Task: estimate the r²SCAN result for orthorhombic LiN₇P₄ in Pmn2₁.
Answer: average QTAIM atomic volume of Li 3.8 Å³, average QTAIM atomic volume of P 3.4 Å³ and average QTAIM atomic volume of N 16.6 Å³

Q: What does r²SCAN give for LiGd2RhO6 in P21/c?
A: The average QTAIM atomic volume of Li is 2.8 Å³, the average QTAIM atomic volume of Gd is 13.9 Å³, the average QTAIM atomic volume of Rh is 9.8 Å³ and the average QTAIM atomic volume of O is 12.3 Å³.